DFT results

compound, system, method, shortest bond from adsorbate Ru to surface Ru [Å], shortest bond from adsorbate C to surface Ru [Å], shortest bond from adsorbate O to surface Ru [Å], shortest bond from adsorbate H to surface Ru [Å], longest C-C bond length within the adsorbate [Å], longest Ru-O bond length within the adsorbate [Å]
Ru(acac)2(CO) adsorbed on Ru(0001), acac: acetylacetonate, rev-vdW-DF2, 2.41, 1.99, 2.08, 1.88, 1.51, 2.14